r2SCAN meta-GGA predicts that Zr3MoN6 (Ia-3) has a shear modulus of elasticity of 116 GPa and a modulus of elasticity in tension of 298 GPa.